r²SCAN gives the Si–vacancy pair in diamond-cubic Ge a transition level above valence band (-1/-2) of 0.26 eV and a transition level above valence band (-2/-3) of 0.43 eV.

DD-RSH-CAM predicts that Li substituting for Mg in MgHgS2 (space group P3m1) has a transition level above valence band (+3/-1) of 0.73 eV and a transition level below conduction band (+3/-1) of 1.57 eV.

HSE gives N substituting for O in HfSnSi2O7 (space group C2) (2b site (0, 0.63, 0.5)) a transition level above valence band (+1/-1) of 1.40 eV and a transition level below conduction band (+1/-1) of 2.76 eV.

r2SCAN+rVV10 with HSE06 band edges predicts that F substituting for S in 1T-PtS2 (space group P-3m1) has a transition level above valence band (+1/0) of 0.46 eV, a transition level below conduction band (+1/0) of 0.76 eV, a transition level above valence band (0/-1) of 0.86 eV and a transition level below conduction band (0/-1) of 0.37 eV.

r2SCAN+rVV10 with HSE06 band edges gives F substituting for S in Ba4SeS3 (space group Cmmm) (Wyckoff position 4e at (0.25, 0.25, 0)) (remark: further charges may be stable) a transition level above valence band (+1/0) of 2.96 eV and a transition level below conduction band (+1/0) of 0.04 eV.

DD-RSH-CAM gives interstitial S in Sr3Te2S (space group I4/mmm) (remark: further charges may be stable) a transition level above valence band (0/-2) of 2.44 eV and a transition level below conduction band (0/-2) of 0.59 eV.

HSE gives N vacancy in PtN2S2 (space group C2/m) a transition level above valence band (+1/0) of 0.11 eV, a transition level below conduction band (+1/0) of 2.56 eV, a transition level above valence band (0/-2) of 2.50 eV and a transition level below conduction band (0/-2) of 0.17 eV.

r2SCAN with HSE06 band edges predicts that N substituting for Se in Cu2Al2TeSe3 (space group C2) (2b site (0, 0.76, 0.5)) has a transition level above valence band (0/-1) of 0.08 eV and a transition level below conduction band (0/-1) of 2.01 eV.